DFT results

## AuBa$_{2}$Te$_{2}$F$_{2}$ (P$\bar{4}$m2, tetragonal), neutral F vacancy ($\mathrm{V_{F}}$) (site 2 of 2), 28-atom cell
LDA results
density of states within about 0.4 eV of the Fermi energy: 0.431 states/eV per atom

## Sr$_{2}$NiCuAs$_{2}$ (P$\bar{6}$m2), neutral C at an interstitial site, supercell size: 24 atoms
LDA results
remark: doubtful
density of states within about 0.4 eV of the Fermi energy: 0.369 states/eV per atom

## Ba5Pd2Bi (Fmmm), neutral Bi-on-Pd antisite, 32-atom cell
BLYP results
density of states within about 0.4 eV of the Fermi energy: 0.724 states/eV per atom

## SrCaSn6 (R-3m)
WC results
density of states within about 0.4 eV of the Fermi energy: 0.445 states/eV per atom

## ordered In$_{0.25}$Ga$_{0.75}$As$_{0.5}$Sb$_{0.5}$ (Pmm2), neutral interstitial In, supercell size: 32 atoms
PBEsol results
density of states within about 0.4 eV of the Fermi energy: 0.185 states/eV per atom

## V$_{2}$MoRu$_{3}$ (P4/mmm), neutral Mo monovacancy, supercell size: 24 atoms
HSE06 results
density of states within about 0.4 eV of the Fermi energy: 0.689 states/eV per atom

## LiNi$_{2}$Si (Fm$\bar{3}$m)
MS-PBEl results
density of states within about 0.4 eV of the Fermi energy: 0.550 states/eV per atom

## TiCu$_{2}$Al (P4mm), Ti-site Hf (site 2 of 3), 1 of 12 replaced
LDA results
density of states within about 0.4 eV of the Fermi energy: 0.469 states/eV per atom

## A15 V$_{3}$Au
MS1 results
density of states within about 0.4 eV of the Fermi energy: 1.280 states/eV per atom

## black P
r2SCAN+D3(BJ) results
density of states within about 0.4 eV of the Fermi energy: 0.042 states/eV per atom
Voigt–Reuss–Hill shear modulus: 23.06 GPa
E$_{Hill}$: 56.75 GPa
Poisson's ratio (Voigt–Reuss–Hill average): 0.230
expt.: Young's modulus 46 GPa (black phosphorus, suspended few-layer flakes 4-30 nm thick, in high vacuum, AFM nanoindentation); P (white, I-43m): shear modulus 1.77 GPa, Poisson's ratio 0.335

## Ti$_{4}$AlAsN$_{2}$ (P$\bar{6}$m2), neutral interstitial Al, supercell size: 32 atoms
r²SCAN results
density of states within about 0.4 eV of the Fermi energy: 0.457 states/eV per atom

## Ir4Al2InSn3 (Pm)
OFR2 results
density of states within about 0.4 eV of the Fermi energy: 0.326 states/eV per atom

## GaAl2N2P (P3m1)
optB86b-vdW results
density of states within about 0.4 eV of the Fermi energy: 0.084 states/eV per atom

## Sc$_{6}$PTe$_{3}$Se$_{2}$ (C2/m), neutral Te on the Se site, supercell size: 36 atoms
BLYP results
density of states within about 0.4 eV of the Fermi energy: 0.500 states/eV per atom

## TiMoC (R3m)
r2SCAN+SOC results
density of states within about 0.4 eV of the Fermi energy: 0.688 states/eV per atom

## La$_{2}$MnPd$_{3}$Sb$_{4}$ (C222), Sb-site Ge (site 2 of 3), 1 of 12 replaced
r²SCAN results
remark: not the ground state
density of states within about 0.4 eV of the Fermi energy: 0.378 states/eV per atom
degree of spin polarisation around E$_{F}$: -6.06 %
total spin moment m$_{s}$ of the cell: 13.03 Bohr magnetons
largest local magnetic moment (spin contribution): 4.185 Bohr magnetons

## L12 NbRh$_{3}$, Rh-site Pt, Pt doping level: 3.7%
LDA (VWN) results
density of states within about 0.4 eV of the Fermi energy: 0.614 states/eV per atom

## ZrTaSeTe$_{3}$ (P3m1)
HSE06+D3(BJ) results
density of states within about 0.4 eV of the Fermi energy: 0.350 states/eV per atom

## Ta$_{2}$NbWS$_{8}$ (P$\bar{6}$m2), neutral Nb on the Ta site, supercell size: 36 atoms
rVV10 results
density of states within about 0.4 eV of the Fermi energy: 0.521 states/eV per atom

## VRuCoSi$_{3}$ (R3m), neutral interstitial vanadium, supercell size: 24 atoms
OFR2 results
density of states within about 0.4 eV of the Fermi energy: 0.480 states/eV per atom

## Y$_{3}$Sc$_{2}$ (R$\bar{3}$m), neutral Sc monovacancy, supercell size: 35 atoms
r²SCAN results
density of states within about 0.4 eV of the Fermi energy: 1.642 states/eV per atom

## La$_{2}$Pd$_{5}$Si$_{2}$ (P4/mmm), neutral La monovacancy (12-fold site), supercell size: 36 atoms
BEEF-vdW results
density of states within about 0.4 eV of the Fermi energy: 0.535 states/eV per atom

## Pd$_{3}$Ge (I4/mcm)
TPSS results
density of states within about 0.4 eV of the Fermi energy: 0.336 states/eV per atom

## Co$_{2}$Pt (P$\bar{3}$m1), Pt-site Cu, Cu doping level: 11.1%
PBEsol results
density of states within about 0.4 eV of the Fermi energy: 0.953 states/eV per atom
degree of spin polarisation around E$_{F}$: -60.16 %
total spin moment m$_{s}$ of the cell: 33.58 Bohr magnetons
largest local magnetic moment (spin contribution): 1.846 Bohr magnetons

## Mn$_{2}$Fe$_{2}$PdNi$_{5}$ (Pmmm)
r²SCAN results
density of states within about 0.4 eV of the Fermi energy: 0.713 states/eV per atom
degree of spin polarisation around E$_{F}$: -44.14 %
Voigt–Reuss–Hill shear modulus: 71.44 GPa
E$_{Hill}$: 188.5 GPa
maximum zone-centre vibrational frequency of the computational cell: 283.1 cm^-1
largest local magnetic moment (spin contribution): 3.688 Bohr magnetons

## L12 Fe$_{3}$Ga, Fe-site Mg, 1 of 24 replaced
r²SCAN results
density of states within about 0.4 eV of the Fermi energy: 0.493 states/eV per atom
degree of spin polarisation around E$_{F}$: -40.16 %
total spin moment m$_{s}$ of the cell: 56.55 Bohr magnetons
largest local magnetic moment (spin contribution): 2.657 Bohr magnetons

## YNb$_{2}$Ru$_{3}$ (P4/mmm)
r2SCAN+D3(BJ) results
density of states within about 0.4 eV of the Fermi energy: 0.762 states/eV per atom

## CaZnSi (P6$_{3}$/mmc)
HSE06 results
density of states within about 0.4 eV of the Fermi energy: 0.172 states/eV per atom

## Cr$_{4}$VTe$_{8}$ (P$\bar{3}$m1), Te-site As (4-fold site), 1 of 16 replaced
HSE06 results
density of states within about 0.4 eV of the Fermi energy: 0.271 states/eV per atom
degree of spin polarisation around E$_{F}$: 45.67 %
total spin moment m$_{s}$ of the cell: 26.39 Bohr magnetons
largest local magnetic moment (spin contribution): 3.392 Bohr magnetons

## Sr2Pt3AuGe4 (P-4m2)
HSE06 results
density of states within about 0.4 eV of the Fermi energy: 0.344 states/eV per atom

## Ta$_{4}$W$_{3}$ (I4/mmm), neutral W on the Ta site (next to 9 Ta and 5 W), supercell size: 35 atoms
HSE06 results
density of states within about 0.4 eV of the Fermi energy: 0.673 states/eV per atom

## Ba$_{2}$Cd (I4/mmm)
PBEsol results
density of states within about 0.4 eV of the Fermi energy: 1.015 states/eV per atom